| formula | space group | system | theory | remark | result |
|---|---|---|---|---|---|
| Sr-Pd-Ga compound Sr2Pd2Ga | No. 15 | - | r2SCAN meta-GGA | - | DOS within ~0.2 eV of E_F 0.299 states/eV per atom |
| Ta-W-Mo compound Ta3W2Mo | No. 6 | - | DFT (PBEsol) | - | DOS within ~0.4 eV of E_F 0.734 states/eV per atom |
| Sc-Zr-Au compound ScZr2Au6 | No. 12 | - | HSE06 hybrid DFT | - | calculated energy gap 0.00 eV |
| Nb2Sn2S7Se | No. 156 | V_Nb^0 (next to 3 S and 3 Se), 36-site supercell, all Δμ = 0 relative to the elemental phases | rVV10 | - | defect formation enthalpy ΔH_f 3.66 eV |
| Y8C2Bi3Sb | No. 38 | - | DFT (PBEsol) | - | DOS within ~0.4 eV of E_F 0.694 states/eV per atom; energy relative to the composition-weighted average of Y4CSb2 and Y4CBi2 in their I4/mmm forms 1.246 meV atom⁻¹ |
| Co-Ni-Cu compound CoNiCu2 | No. 166 | - | DFT-LDA | - | DOS within ~0.2 eV of E_F 1.022 states/eV per atom; average v_F 2.922 10⁵ m/s; spin polarization near E_F -54.05 %; largest local magnetic moment (spin contribution) 1.456 Bohr magnetons |
| Ag2PdSnF8 (silver palladium tin fluoride) | No. 2 | - | DFT (PBEsol) | doubtful | conduction-band effective mass 3.17 m_e |
| Y-Pt compound Y2Pt | No. 62 | Au_Pt, 1 out of 8 | DFT-LDA | - | DOS within ~0.4 eV of E_F 0.947 states/eV per atom |
| InGaAl4Sb6 (indium gallium aluminum antimonide) | No. 1 | Sb_Al^0 (site 2 of 4), supercell size: 24 atoms | r2SCAN meta-GGA | - | mean outward displacement of first-shell atoms from the defect site 0.237 Å; largest atomic shift in the host crystal 0.280 Å |
| CuCr5Se8 (copper chromium selenide) | No. 119 | - | r2SCAN meta-GGA | - | DOS within ~0.4 eV of E_F 0.275 states/eV per atom; spin polarization near E_F 89.81 %; largest local magnetic moment (spin contribution) 3.415 Bohr magnetons |
| ordered TaW0.75Mo0.25 | No. 47 | - | DFT (PBEsol) | - | DOS within ~0.4 eV of E_F 0.762 states/eV per atom |
| LaNiSb (lanthanum nickel antimonide) | No. 194 | (11-20) surface, 4.4 Å thin film | r²SCAN+rVV10 | - | electron affinity (EA) 3.60 eV |
| LaYGeSe | No. 160 | Si_Ge, 1 out of 7 | r2SCAN meta-GGA | - | substitution energy 0.49 eV |
| Hf-Pd-Ga compound HfPdGa | No. 190 | Ni_Pd (10-fold site), 1 out of 12 | r2SCAN meta-GGA | - | a-axis length 7.128 Å; c lattice constant 6.907 Å; doped-site bond distance d_avg, averaged over the 10 nearest neighbours 2.710 Å; relative change in volume per atom -0.904 % |
| Nb-Rh-Al compound NbRh2Al | - | (110) surface slab, ~8 Å thick, outermost Al replaced by Sn | optB88-vdW | - | DOS within ~0.2 eV of E_F 0.748 states/eV per atom |
| AlVO4 (aluminum orthovanadate) | No. 30 | S_O (next to 2 Al and 1 V), 1 out of 16 | r2SCAN meta-GGA | - | substitution energy 4.12 eV |
| FrCdP (francium cadmium phosphide) | No. 129 | (100) surface, 20.2 Å thin film | DFT (PBEsol) | - | electron affinity (EA) 2.73 eV |
| Cu2CdSiSSe3 | No. 8 | - | HSE06 hybrid DFT | - | heat of formation -0.56 eV/atom |
| Y-Pd-Al compound YPd5Al2 | No. 139 | (100) surface, 6.1 Å thin film | DFT (PBEsol) | - | E_surf 1.70 J m-2 |
| Nb-Pd-Au compound NbPd3Au5 | No. 44 | - | DFT (PBEsol) | - | DOS within ~0.4 eV of E_F 0.657 states/eV per atom; energy relative to the composition-weighted average of NbPd8 and NbAu8 in their I4/mmm forms -60.40 meV atom⁻¹ |
| Y6As3TeS2 | No. 12 | V_Y^0 (next to 3 As, 1 S and 2 Te), 36-site supercell, all Δμ = 0 relative to the elemental phases | r²SCAN+SOC | doubtful: it includes the strain energy of another functional's geometry | defect formation enthalpy ΔH_f 2.27 eV |
| SrAuP (strontium gold phosphide) | No. 119 | V_P^0, 30-site supercell, all Δμ = 0 relative to the elemental phases | DFT (PBEsol) | - | defect formation enthalpy ΔH_f 1.72 eV |
| MnBiS2Br | C2/m | (100) surface, 6.2 Å film | r²SCAN+rVV10 | not the ground state | largest local magnetic moment (spin contribution) 4.501 Bohr magnetons |
| Sr2TiMnSe6 (strontium titanium manganese selenide) | No. 164 | - | DFT (PBEsol) | - | volume 23.2 A^3/atom |
| Sr-Pt-Pd-Ga compound Sr2PtPd3Ga4 | No. 115 | V_Ga^0 (site 3 of 3), 30-site supercell, all Δμ = 0 relative to the elemental phases | r2SCAN meta-GGA | - | defect formation enthalpy ΔH_f 1.66 eV |
| Hf4CoP | P4/mcc | - | DFT (PBEsol) | - | DOS within ~0.4 eV of E_F 0.891 states/eV per atom |
| Pd3S (palladium sulfide) | No. 63 | Mo_Pd (10-fold site), 1 out of 24 | vdW-DF-cx | - | DOS within ~0.4 eV of E_F 0.588 states/eV per atom |
| Ca2ScMoO6 (calcium scandium molybdenum oxide) | No. 12 | - | PBEsol+DMFT | - | largest local d moment surviving at long times in the paramagnet 0.712 Bohr magnetons; largest unscreened (instantaneous) d-shell local moment 1.636 Bohr magnetons |
| Ti-Rh-Fe compound TiRh2Fe | No. 12 | - | DFT (PBEsol) | - | net spin moment 0.55 μB per atom |
| Cr2Ta2C3 (chromium tantalum carbide) | No. 2 | Zr_Ta, 1 out of 10 | r2SCAN meta-GGA | - | substitution energy -0.62 eV |
| Hf-Ti-Os-Ru compound Hf8Ti4OsRu3 | No. 139 | - | r2SCAN meta-GGA | - | heat of formation -0.37 eV/atom |
| Y2Sc4Ge3O2 | No. 139 | V_O^0, 33-site supercell, all Δμ = 0 relative to the elemental phases | HSE06 hybrid DFT | doubtful: it includes the strain energy of another functional's geometry | defect formation enthalpy ΔH_f 6.61 eV |